Calculated properties

HfCl4 adsorbed on a full inhibitor layer of pyrrole (bound by pyrrole → C4H4N* + ½ H2; 4.7 per nm²), less one molecule per cell, on bare (110) face of tungsten (supercell area of 1.48 nm²) was studied in optB88-vdW//r2SCAN+rVV10 (remark: not checked against measurements), where its adsorption energy of the intact molecule, negative when bound equals -1.24 eV.
Within r2SCAN+rVV10, (1,3-cyclohexadiene)(p-cymene)ruthenium adsorbed on amorphous SiO2 with 4.1×10¹⁴ OH/cm² (supercell area of 1.45 nm²) (remark: not checked against measurements; one patch of a glass that a learned potential made; the slab has a lower form) is found to have an adsorption energy of the intact molecule, negative when bound of -1.28 eV.
Within r2SCAN+rVV10, (cyclopentadienyl)tris(dimethylamido)hafnium adsorbed on a full inhibitor layer of iodoethane (bound by EtI → C2H4* + I* + ½ H2; 2.5 per nm²) on bare (0001) face of ruthenium (supercell area of 1.57 nm²) (remark: not checked against measurements) is found to have an adsorption energy of the intact molecule, negative when bound of -0.94 eV.
Within optB88-vdW//r2SCAN+rVV10, pentanenitrile adsorbed on amorphous Al2O3 with 7.2 OH per nm² (1.11 nm² cell) (remark: not checked against measurements; one patch of a glass that a learned potential made; the slab has a lower form) is found to have an adsorption energy of the intact molecule, negative when bound of -1.28 eV.
SiCl4 adsorbed on a-Si3N4 surface bearing 4.3 NH2 groups and 4.3 NH groups per nm² (supercell area of 1.16 nm²) was studied in ωB97M-V//r2SCAN+rVV10 (remark: not checked against measurements; includes a surface proton's move; one patch of a glass that a learned potential made; the slab has a lower form), where its adsorption energy of the intact molecule, negative when bound equals -1.14 eV.
Within optB88-vdW//r2SCAN+rVV10, GaCl3 adsorbed on a full inhibitor layer of butanethiol (bound by BuSH → C4H9S* + ½ H2; 5.9 per nm²) on bare (110) face of molybdenum (supercell area of 1.54 nm²) (remark: not checked against measurements) is found to have an adsorption energy of the intact molecule, negative when bound of -0.50 eV.
Within r2SCAN+rVV10, tricarbonyl(trimethylenemethane)ruthenium adsorbed on a full inhibitor layer of 3-hexyne (bound by hexyne + H* → C6H11*; 2.5 per nm²), less one molecule per cell, on amorphous HfO2 with 6.7 OH per nm² (1.19 nm² cell) (remark: not checked against measurements; one patch of a glass that a learned potential made) is found to have an adsorption energy of the intact molecule, negative when bound of -0.79 eV.
Benzaldehyde adsorbed on bare (111) face of copper (supercell area of 0.88 nm²) was studied in rev-vdW-DF2//r2SCAN+rVV10 (remark: this method missed its lab check on desorption), where its adsorption energy of the intact molecule, negative when bound equals -0.46 eV.
Bis(cyclopentadienyl)dihydridomolybdenum adsorbed on bare TiN(100) (1.16 nm² cell) was studied in optB88-vdW//r2SCAN+rVV10 (remark: not checked against measurements; crowded by its periodic images; the adsorbed molecule has a nearly broken bond), where its adsorption energy of the intact molecule, negative when bound equals -2.03 eV.
Tetrakis(tert-butoxo)hafnium adsorbed on amorphous MoO3 with 4.1 OH per nm² (a model of molybdenum's native oxide) (1.46 nm² cell) was studied in ωB97M-V//r2SCAN+rVV10 (remark: not checked against measurements; one patch of a glass that a learned potential made), where its adsorption energy of the intact molecule, negative when bound equals -1.32 eV.
Within ωB97M-V//r2SCAN+rVV10, tetrakis(tert-butoxo)hafnium adsorbed on hydroxylated m-ZrO2(-111) with 4.5 × 10¹⁴ bridging OH/cm² (supercell area of 1.33 nm²) (remark: not checked against measurements; includes a rearrangement of the surface) is found to have an adsorption energy of the intact molecule, negative when bound of -2.95 eV.